Formula & Space group & System & Method & Remark & Result \\
\hline
polar o-phase HfO$_{2}$ with Zr replacing 50% of the cations plane by plane, in adjacent cation planes normal to its a axis & - & Hf$_{16}$Zr$_{16}$O$_{64}$ periodic cell, no epitaxial constraint, relaxed lattice & HSE06 & - & mean static permittivity (at fixed strain) 22.7; static permittivity along the long axis a (at fixed strain) 19.6; static permittivity along b (at fixed strain) 24.6; static permittivity along the polar axis c (at fixed strain) 23.8 \\
bare Mo(110) versus methylated amorphous SiO2 (a model of SiOCH), with 2.8 Si-CH3 and 1.4 OH per nm² & - & initial uptake of MoCl5 after the inhibitor 3-hexyne (100 Pa; a full layer wherever it stays), precursor at 10 Pa & transition-state theory on rev-vdW-DF2//r2SCAN+rVV10 (no better than guessing on published processes) & this method missed its lab check on sticking probabilities; first steps on ideal surfaces, not a film's selectivity; one patch of a glass that a learned potential made; the limits are for a further step that takes 1 s or no time; the slab may have a lower form; this approach missed its lab check on selectivity; uptake on Mo(110) is rough & lower limit of log10 of the uptake rate on Mo(110) over that on SiOCH (250 °C) 1.2; lower limit of log10 of the uptake rate on Mo(110) over that on SiOCH (400 °C) -2.0; lower limit of log10 of the uptake rate on Mo(110) over that on SiOCH (550 °C) -4.1; upper limit of log10 of the uptake rate on Mo(110) over that on SiOCH (250 °C) 4.1; upper limit of log10 of the uptake rate on Mo(110) over that on SiOCH (400 °C) 3.5; upper limit of log10 of the uptake rate on Mo(110) over that on SiOCH (550 °C) 3.0 \\
clean Ru(0001) & - & C atom (in C13H17HfO; bonded to 3 C and Hf; one of 2 alike) of reacted Hf(MeCp)2Me(OMe) (split into C13H17HfO (on Ru) and CH3 (on Ru)), at a coverage of 0.63/nm² & r2SCAN ΔSCF on r2SCAN+rVV10 geometries & not checked against measurements; other products may be lower & core-level C 1s binding-energy shift (relative to C bonded to 3 C and Hf in gaseous Hf(MeCp)2Me(OMe), after adding the adsorbate-free surface's work function) -0.23 eV; initial-state part of the C 1s shift (relative to C bonded to 3 C and Hf in gaseous Hf(MeCp)2Me(OMe), after adding the adsorbate-free surface's work function) 1.87 eV; final-state (screening) part of the C 1s shift (relative to C bonded to 3 C and Hf in gaseous Hf(MeCp)2Me(OMe), after adding the adsorbate-free surface's work function) -2.10 eV \\
the aqueous cleavage of the Ti-O bond of Ti(OH)3-OTi(OH)3 (a cluster model of TiO2) by HO2⁻ (keeping its O-O bond) & - & 3 further explicit waters, etchant at 1 mol/L, a path on which the metal first binds the new group & ωB97M-V/C-PCM//B3LYP-D4 & this method missed its lab check; the change with temperature is unreliable; the metal has fewer neighbors than in many solids, so may react far more easily than its film; the metal may hold too few waters; ωB97M-V's barriers on metals are below measured ones; forms with a further bridge, which can be much lower, were left out & log10 of the Eyring rate per bond in s⁻¹ (80 °C, 1 mol/L of etchant) 5.3 \\
reaction in which peracetic acid oxidizes the Si–Ge bond of the SiGe model cluster SiH$_{2}$(OH)–Ge(GeH$_{3}$)$_{3}$ in water & - & stepwise oxidative pathway, 1 M etchant, 3 added explicit waters & ωB97M-V/C-PCM//B3LYP-D4 & this method missed its lab check & Gibbs energy of the reactant complex relative to the separated reactants (25 °C) 29.9 kJ/mol; Gibbs energy of the first intermediate relative to the separated reactants (adduct, 25 °C) 90.6 kJ/mol; Gibbs energy of the second intermediate relative to the separated reactants (adduct, 25 °C) 46.7 kJ/mol; Gibbs energy of the third transition state relative to the separated reactants (Si-O forms, Ge-O forms, Si-Ge breaks and O-O breaks, 25 °C) 88.9 kJ/mol; Gibbs energy of the product complex relative to the separated reactants (25 °C) -420.4 kJ/mol \\
C at the Ir/SiO$_{2}$ coincidence phase boundary, (111) plane of Ir against the O-terminated (0001) plane of α-quartz SiO$_{2}$ & - & most open Ir site, solute density 1/0.83 nm⁻², coincidence cell 13:4, twist 13.9°, ε(SiO$_{2}$) = -0.4%, -0.4% & r²SCAN & not checked against measurements; an idealized interface, with no sites tried inside the SiO2; the partner has distorted; a lower, rearranged form isn't counted; the solute relaxes over 1 Å off that site & segregation energy from an interstitial site in bulk Ir (negative if bound) -0.88 eV \\
HfN & Fm-3m & randomly placed Cl atoms on N sites, 2.9 per 100 lattice sites, or 6% of the N sites, atoms at rest, averaged over directions & LDA + Kubo-Greenwood on PBEsol geometries & not checked against measurements & residual resistivity 15.2 μΩ cm; residual resistivity per defect concentration 5.3 μΩ cm per % of sites \\
an isolated pair of neutral B and Sc atoms & - & lowest electronic state found, relative to the separate atoms & scalar-relativistic r2SCAN & not checked against measurements & interaction energy (0.8 Å apart) 59.75 eV; interaction energy (0.9 Å apart) 34.21 eV; interaction energy (1 Å apart) 19.70 eV; interaction energy (1.1 Å apart) 11.53 eV; interaction energy (1.2 Å apart) 6.811 eV; interaction energy (1.3 Å apart) 3.860 eV \\
cristobalite-like GeSe2 & I-42d & Mo on Ge's site & DD-RSH-CAM & - & distance from the Mo atom to its nearest neighbour, Se (charge +1) 2.34 Å; displacement of the Mo atom from the lattice site (charge +1) 0.02 Å; distance from the Mo atom to its nearest neighbour, Se (charge 0) 2.40 Å; displacement of the Mo atom from the lattice site (charge 0) 0.01 Å; distance from the Mo atom to its nearest neighbour, Se (charge -1) 2.46 Å; displacement of the Mo atom from the lattice site (charge -1) 0.29 Å \\
free-standing rutile (P42/mnm) GeO$_{2}$(001) slab with 6 cation layers & - & bare surfaces & one-shot HSE06 on r2SCAN+rVV10 orbitals and geometries & not checked against measurements; the k-mesh can miss a band edge & ionisation energy (mean of both faces) 8.25 eV; electron affinity (mean of both faces) 5.71 eV; calculated band gap (counting any surface states) 2.54 eV \\
CH$_{3}$C(C)CH$_{3}$(a) → CH$_{3}$C(C)CH$_{2}$(a) + H(a) on the Mo(110) facet & - & - & RPBE//rev-vdW-DF2 & not checked against measurements & reaction energy (each species adsorbed separately) -0.48 eV \\
SiC & F$\bar{4}$3m & intrinsic stacking fault (ISF) on (111), n = 2×10²⁰ cm⁻³ & PBEsol on r2SCAN geometries & not checked against measurements & fault energy 7.0 mJ/m² \\
the gas-phase reaction Al(CH2CHCH2)(CH3)2 → Al(CH2CHCH2)(CH3) + CH3 & - & - & a collision-limit estimate on ωB97M-V//PBE0-D3(BJ) with Lindemann falloff & not checked against measurements & log10 of an upper bound on the rate constant in s⁻¹ (300 °C, in 100 Pa of N2) -13.6 \\
SiH$_{3}$Cl(ads) → SiH$_{2}$Cl(ads) + H(ads) on tetragonal MoSi$_{2}$(112) (Si termination, Si precoverage 16.9 nm⁻²) & - & periodic surface cell of 1.24 square nanometres & r2SCAN+rVV10//rev-vdW-DF2 & not checked against measurements; the surface itself rearranges; the layer rearranges into a lower form than its reference; the layer has a lower arrangement that the search missed & reaction energy (each species adsorbed separately) -1.45 eV \\
dissociation of adsorbed SiH$_{3}$OH into adsorbed SiH$_{2}$OH and adsorbed H on the Ru/Si-terminated (110) surface of CsCl-type RuSi & - & - & r2SCAN+rVV10//rev-vdW-DF2 & not checked against measurements & reaction energy (each species adsorbed separately) 0.07 eV \\
a-In-Zn-O (cation ratio In:Zn = 5:1) & - & Zn atom (bonded to 4 O at 1.89 to 2.01 Å), undefected host, quenched structure no. 2 & HSE06 on r2SCAN geometries & such values missed their lab check; a learned potential made the glass & quadrupole coupling C_Q of ⁶⁷Zn -15.3 MHz \\
zinc blende GaP & - & phosphorus-site oxygen, total magnetic moment 1 μB for q = 0 and 0 μB for q = -1 & DD-r2SCAN & - & transition level above valence band (0/-1) 1.52 eV; transition level below conduction band (0/-1) 0.84 eV \\
BCl$_{3}$(a) → BCl$_{2}$(a) + Cl(a) on the W(110) facet & - & - & RPBE//rev-vdW-DF2 & not checked against measurements & reaction energy (each species adsorbed separately) -0.81 eV \\
a-In-Zn-O (cation ratio In:Zn = 1:1) & - & O atom (bonded to 2 In and 2 Zn; to 4 Zn without the defect; 1.55 Å from the defect) at an O vacancy holding one H (charge +1; as H on metal; the missing O was bonded to 3 In and 1 Zn; nearest metals In at 2.0 Å, In at 2.3 Å, In at 2.5 Å, Zn at 2.6 Å and Zn at 2.6 Å) & LAK on r2SCAN geometries & such values missed their lab check; a learned potential made the glass & quadrupole coupling C_Q of ¹⁷O -1.80 MHz \\
the gas-phase dissociative electron attachment e⁻ + IrCl3(NH2) → IrCl3⁻ + NH2 & - & - & r2SCAN-D4//ωB97X-D3(BJ) & not checked against measurements; a ground state's spin is unsure & thermochemical threshold energy at 0 K -0.43 eV \\
a-SiO$_{2}$ with 4.1 OH/nm² & - & reaction O-H* + O-SiH3* → (O)2SiH2* + H2 (later ligand exchange; following O-H* + SiH3(NiPr2) → O-SiH3* + HNiPr2; the grafted Si is bonded to one O of the surface), 1.45 nm² simulation cell & r2SCAN+rVV10 & not checked against measurements; one patch of a glass that a learned potential made & reaction energy (to the separated products) -0.72 eV; reaction energy (to the adsorbed products, before desorption) -0.78 eV; desorption energy of the gaseous product 0.06 eV \\
β-Si$_{3}$N$_{4}$(10$\bar{1}$0) with 4.5 NH$_{2}$/nm² and 4.5 NH/nm² & - & band of the wag of NH2 bonded to Si (mixed with the motion of the slab's own bonds; Si-N stretch of NH2 bonded to Si; 6 modes per cell), slab model with a cell area of 1.3 nm² & r2SCAN+rVV10 & such values missed their lab check in r2SCAN+rVV10; less sure, as it couples to atoms that were held & harmonic wavenumber (intensity-weighted mean) 704 cm-1 \\
t-HfO$_{2}$ (001) slab in vacuum (P42/nmc, 6 cation layers) & - & indexed with a = 3.6 Å, b = 3.6 Å, c = 5.2 Å, 1 × (O → NH) per 25 Å² on each surface & r2SCAN+rVV10 & not checked against measurements; it may have no barrier to the lower form; sensitive to the arrangement of H; only metastable; the k-mesh can miss a band edge & electron affinity (from the bulk band edge, mean of both faces) 2.12 eV \\
amorphous InGaZnO$_{4}$ generated with a cooling rate of 270 K/ps & - & O atom (bonded to 1 In and 2 Zn at 1.91 to 2.03 Å), undefected host, quenched structure no. 3 & r2SCAN with semicore states & such values missed their lab check; a learned potential made the glass & quadrupole coupling C_Q of ¹⁷O 4.65 MHz \\
Mo/N-terminated β-Mo$_{2}$N(001) with adsorbed MoI$_{3}$ & - & - & r2SCAN+rVV10//rev-vdW-DF2 & the same calculation in rev-vdW-DF2 missed its lab check on binding energies; some starts fell apart, so it may be short-lived & harmonic free energy of adsorption at 10 Pa (200 °C) -4.32 eV; harmonic free energy of adsorption at 10 Pa (300 °C) -4.03 eV; harmonic free energy of adsorption at 10 Pa (400 °C) -3.75 eV \\
Al$_{3}$Sc & Pm$\bar{3}$m & Cu3Au-type (L1_2), tensile loading in the [110] direction, zero transverse and shear stresses & r²SCAN & - & strain energy (at 1% tensile strain) 1.0 meV/atom; strain energy (at 2.5% tensile strain) 6.0 meV/atom; strain energy (at 5% tensile strain) 21.7 meV/atom; strain energy (at 7.5% tensile strain) 43.3 meV/atom; strain energy (at 10% tensile strain) 67.1 meV/atom; strain energy (at 12.5% tensile strain) 92.1 meV/atom \\
Si(111) covered by 1 ML H (one per top Si atom) & - & etch step (*Si)3SiCl + HCl(g) → (*Si)2SiCl2 + *SiH (HCl breaking the Si-Si back bond), in-plane supercell area: 1.15 nm2 & RPBE//r2SCAN+rVV10 & not checked against measurements; other bonds change too & reaction energy (from the separated reactants to the product) 0.86 eV \\
HF-promoted aqueous-phase hydrolysis of the Si-O linkage in the Si(OH)$_{3}$-OSi(OH)$_{3}$ cluster representing SiO$_{2}$ & - & microsolvated by 3 extra waters, 1 mol/L etchant, associative route, not the most favorable path found & ωB97M-V/C-PCM//B3LYP-D4 & this method missed its lab check & Gibbs energy barrier at 25 °C (largest rise from the reactants or any minimum reached first) 99.3 kJ/mol \\
gaseous CoCl2(C2H4)⁺ & - & quintet, cation of: dichloro(ethylene)cobalt & PBE0-D3(BJ)//ωB97X-D3(BJ) & the triplet is spin-contaminated, so the true gap may differ much; a ground state's spin is unsure & electronic energy of the triplet relative to the quintet 0.04 eV \\
Si-terminated bare CoSi$_{2}$(111) surface (outermost trilayer Si-Co-Si) & - & surface Si atom (bonded to H, 3 Co and 3 Si, and to Si of the adsorbate; 0.1 Å below the adsorbate-free surface's top heavy atom) beside reacted SiH3Cl (split into SiH3 (on Co and Si) and Cl (on Co and Si)), at a coverage of 0.91/nm² & r2SCAN+rVV10 & other products may be lower & bond length Si-H 1.67 Å; shortest bond length Si-Co 2.24 Å; longest bond length Si-Co 2.28 Å; shortest bond length Si-Si 2.55 Å; longest bond length Si-Si 2.60 Å; bond length Si-Si (to the adsorbate) 2.45 Å \\
surface-bound SiBr$_{2}$I$_{2}$ on (210)-oriented HfSi (silicon termination, axial lengths b < c < a) & - & - & detailed balance with unit sticking on r2SCAN+rVV10//rev-vdW-DF2 & the same calculation in rev-vdW-DF2 missed its lab check on binding energies; an adsorbate has partly split; some starts fell apart, so it may be short-lived & log10 of the desorption rate constant in s⁻¹ (200 °C) -14.9; log10 of the desorption rate constant in s⁻¹ (300 °C) -9.4; log10 of the desorption rate constant in s⁻¹ (400 °C) -5.6 \\
a-In-Zn-O (cation ratio In:Zn = 1:3) & - & In atom (bonded to 5 O; to 6 O without the defect; 2.32 Å from the defect) at an O vacancy holding one H (charge +1; as H on metal; the missing O was bonded to 1 In and 3 Zn; nearest metals Zn at 1.9 Å, Zn at 2.0 Å, In at 2.3 Å, Zn at 2.4 Å and Zn at 3.1 Å) & LAK on r2SCAN geometries & such values missed their lab check, which had only other elements; a learned potential made the glass & quadrupole coupling C_Q of ¹¹⁵In 201 MHz \\